Calculated properties

We ran r²SCAN+U on tetragonal SrLa2Mn2O7 (#107) and found that its La 5d electron count per atom (filled states) is 1.2, its EF-referenced center of mass of the occupied La 5d partial DOS is -4.70 eV, its La 4f electron count per atom (filled states) is 0.2, its EF-referenced center of mass of the occupied La 4f partial DOS is -3.80 eV, its Mn 3d electron count per atom (filled states) is 4.9 and its EF-referenced center of mass of the occupied Mn 3d partial DOS is -4.69 eV. We ran r2SCAN on orthorhombic La3CO2 (#71) and found that its interband part of Im ε(ω) at a photon energy of 0.5 eV is 4.4, its interband part of Im ε(ω) at a photon energy of 0.75 eV is 5.7, its interband part of Im ε(ω) at a photon energy of 1 eV is 5.3, its interband part of Im ε(ω) at a photon energy of 1.25 eV is 4.9, its interband part of Im ε(ω) at a photon energy of 1.5 eV is 5.4 and its interband part of Im ε(ω) at a photon energy of 2 eV is 4.2. When trigonal Ti3NbIn2C2 (#156) is calculated with r2SCAN, the electric field gradient Vzz at Nb is 3.29 ×10²¹ V/m², the niobium electric field gradient (EFG) asymmetry parameter is 0.00, the magnitude of CQ(Nb) is 25.5 MHz and the Nb NQR frequency ν_NQR (highest line) is 4.25 MHz. We ran r2SCAN on γ-MgH2 and found that its B/G ratio is 1.40, its longitudinal wave velocity is 8.22 km s⁻¹, its shear wave velocity is 4.97 km s⁻¹, its average acoustic velocity is 5.50 km s⁻¹, its Debye temperature is 763 K and its minimum phonon thermal conductivity is 2.2 W/m·K.